First-principles data

## TiMo2NbSe8 (space group Pmm2)
mBEEF results
near-Fermi-level density of states (DOS, window half-width ≈ 0.4 eV): 0.520 states/eV per atom

## trigonal Sc3Ir3Ge2Si (space group #157), neutral Ir vacancy, 27-atom host supercell
r²SCAN results
near-Fermi-level density of states (DOS, window half-width ≈ 0.4 eV): 0.383 states/eV per atom

## tetragonal Ag2ZnAsS4 (space group #82)
HSE results
remark: doubtful: the cell's symmetry or starting geometry may have kept it from a lower structure
near-Fermi-level density of states (DOS, window half-width ≈ 0.4 eV): 0.288 states/eV per atom

## tetragonal Fe3Pt2Ni7 (space group #115), Co-for-Fe substitution (next to 8 Ni and 4 Pt), Co doping level: 16.7%
GGA-PBEsol results
near-Fermi-level density of states (DOS, window half-width ≈ 0.4 eV): 0.994 states/eV per atom
electron spin polarization in an energy window around EF: -59.18 %
net μ_spin per cell: 27.29 μ_B
maximum local spin moment: 2.992 μ_B

## WMo2O6 (space group P42/mnm)
HSE03 results
near-Fermi-level density of states (DOS, window half-width ≈ 0.4 eV): 0.282 states/eV per atom

## hexagonal SrRh6Ge3Si (space group #187)
GGA-PBEsol results
near-Fermi-level density of states (DOS, window half-width ≈ 0.4 eV): 0.407 states/eV per atom

## tetragonal CsMnAs (space group #129), Sb-for-Mn substitution, substitution level 1/8
HSE results
remark: doubtful: the cell's symmetry or starting geometry may have kept it from a lower structure
near-Fermi-level density of states (DOS, window half-width ≈ 0.4 eV): 0.192 states/eV per atom
electron spin polarization in an energy window around EF: -13.13 %
net μ_spin per cell: 5.481 μ_B

## monoclinic In4Al2N5As (space group #8), neutral In on the Al site (3-fold site), 36-atom host supercell
r²SCAN results
near-Fermi-level density of states (DOS, window half-width ≈ 0.4 eV): 0.062 states/eV per atom

## Ca3AuIn3Ge2 (space group P31m), neutral Au-on-In antisite, 27-atom cell
HSE results
near-Fermi-level density of states (DOS, window half-width ≈ 0.4 eV): 0.208 states/eV per atom

## monoclinic Zr4CO (space group #10), neutral Zr vacancy (next to 1 C and 2 O), 24-atom host supercell
GGA-PBEsol results
near-Fermi-level density of states (DOS, window half-width ≈ 0.4 eV): 0.791 states/eV per atom

## Y3SnTe2 (space group C2/m)
HSE12s results
near-Fermi-level density of states (DOS, window half-width ≈ 0.4 eV): 0.296 states/eV per atom

## tetragonal MgY2Rh (space group #123), Ca-for-Mg substitution, substitution level 1/8
GGA-PBEsol results
near-Fermi-level density of states (DOS, window half-width ≈ 0.4 eV): 0.818 states/eV per atom

## tetragonal Ru2NiCuAl2 (space group #99), neutral Ni on the Al site (8-fold site), 24-atom host supercell
HSE results
near-Fermi-level density of states (DOS, window half-width ≈ 0.4 eV): 0.547 states/eV per atom

## rhombohedral SrLa2Rh9 (space group #166), neutral Rh vacancy (site 3 of 3), 36-atom host supercell
r²SCAN results
near-Fermi-level density of states (DOS, window half-width ≈ 0.4 eV): 0.967 states/eV per atom

## tetragonal MgWRh6 (space group #123), neutral Rh vacancy (site 1 of 2), 32-atom host supercell
OFR2 results
near-Fermi-level density of states (DOS, window half-width ≈ 0.4 eV): 0.891 states/eV per atom

## Y8As4P3S (space group R-3m)
optB88-vdW results
near-Fermi-level density of states (DOS, window half-width ≈ 0.4 eV): 0.170 states/eV per atom

## Cu (space group C2/m), Pt substituting for Cu (site 1 of 2), 1 in 27
r²SCAN results
near-Fermi-level density of states (DOS, window half-width ≈ 0.4 eV): 0.271 states/eV per atom

## tetragonal La2FeIr3P4 (space group #115)
r²SCAN results
near-Fermi-level density of states (DOS, window half-width ≈ 0.4 eV): 0.458 states/eV per atom

## rhombohedral Cd2HgO3 (space group #166), Tl-for-Cd substitution, substitution level 1/8
GGA-PBEsol results
near-Fermi-level density of states (DOS, window half-width ≈ 0.4 eV): 0.075 states/eV per atom

## cubic PtAg3 (space group #221)
BEEF-vdW results
near-Fermi-level density of states (DOS, window half-width ≈ 0.4 eV): 0.312 states/eV per atom

## hexagonal SrMg5 (space group #191)
r²SCAN results
near-Fermi-level density of states (DOS, window half-width ≈ 0.4 eV): 0.549 states/eV per atom

## NiBi2O6 (space group P42/mnm), S substituting for O (next to 1 Ni), 1 in 24
r2SCAN+rVV10 results
near-Fermi-level density of states (DOS, window half-width ≈ 0.4 eV): 0.112 states/eV per atom
electron spin polarization in an energy window around EF: 14.79 %
net μ_spin per cell: 7.529 μ_B
maximum local spin moment: 1.658 μ_B

## bcc chromium metal, substitutional vanadium atom, substitution level 1/32
r2SCAN+rVV10 results
near-Fermi-level density of states (DOS, window half-width ≈ 0.4 eV): 0.637 states/eV per atom

## triclinic HfZr2MoC4 (space group #2), Ge-for-C substitution (next to 2 Hf, 1 Mo and 3 Zr), substitution level 1/16
optB88-vdW results
near-Fermi-level density of states (DOS, window half-width ≈ 0.4 eV): 0.349 states/eV per atom

## monoclinic Nb3WV2C6 (space group #6), neutral Nb vacancy (site 2 of 3), 24-atom host supercell
rVV10 results
near-Fermi-level density of states (DOS, window half-width ≈ 0.4 eV): 0.397 states/eV per atom

## trigonal ordered Ta0.5Nb0.5N (space group #156), Sn-for-Nb substitution (site 1 of 4), Sn doping level: 25%
TM results
near-Fermi-level density of states (DOS, window half-width ≈ 0.4 eV): 0.338 states/eV per atom

## Ba4Sr2AlGaO2 (space group I4/mmm)
TPSS results
near-Fermi-level density of states (DOS, window half-width ≈ 0.4 eV): 0.679 states/eV per atom

## Cu3AsS3Se (space group Cm), Cd substituting for Cu (site 1 of 2), 1 in 12
rev-vdW-DF2 results
near-Fermi-level density of states (DOS, window half-width ≈ 0.4 eV): 0.296 states/eV per atom

## TiCuSb (space group I4/mmm), neutral Cu interstitial, 30-atom cell
GGA-PBEsol results
near-Fermi-level density of states (DOS, window half-width ≈ 0.4 eV): 0.623 states/eV per atom

## tetragonal Ti5Ge2Sb (space group #140), neutral Sb vacancy, 32-atom host supercell
GGA-PBEsol results
near-Fermi-level density of states (DOS, window half-width ≈ 0.4 eV): 1.135 states/eV per atom

## trigonal ordered Hf0.5Ti1.5C (space group #164)
r²SCAN results
near-Fermi-level density of states (DOS, window half-width ≈ 0.4 eV): 0.736 states/eV per atom

## tetragonal Ta4VC5 (space group #139), N-for-C substitution (next to 6 Ta), substitution level 1/25
r²SCAN results
remark: doubtful: the cells may differ in a second way, such as a distortion that only some of them made, so their differences needn't come from the stated change
near-Fermi-level density of states (DOS, window half-width ≈ 0.4 eV): 0.391 states/eV per atom